DFT results

r²SCAN predicts that Ag₄Yb₃ [Immm, No. 71] has a volumetric mass density of 9.33 g/cm³, an E_hull (compound itself excluded from the hull) of 29 meV atom⁻¹, an E_coh of 2.80 eV/atom and an electronic DOS g(E_F) of 0.70 per eV per atom.
r2SCAN+rVV10 gives RbAlSn2Te6 [P1] an E_f of -0.48 eV/atom.
r²SCAN predicts that ZnCu₂O₃ [I4̄m2, No. 119] (bands: r2scan) has a bandwidth of the frontier d states of 1.56 eV, a magnitude of the largest tight-binding hopping matrix element of the frontier d bands of 0.162 eV, a dimensionality of the strong-hopping network of 2 and a variation in orbital energy among the frontier d orbitals of 0.00 eV.
r²SCAN gives AuGd [Immm, No. 71] a volumetric mass density of 12.05 g/cm³, an E_hull (compound itself excluded from the hull) of 54 meV atom⁻¹ and an E_coh of 4.55 eV/atom.